First-principles data

| formula | symmetry | case | functional | remark | result |
|---|---|---|---|---|---|
| Sr2SiO4 | P21/m | at 4 GPa | GW (G0W0 from r2SCAN) | - | computed Eg 7.32 eV |
| In5Al3Sb8 | Cm | - | r²SCAN | without LO-TO splitting | highest-frequency Γ mode without LO–TO splitting 309 1/cm |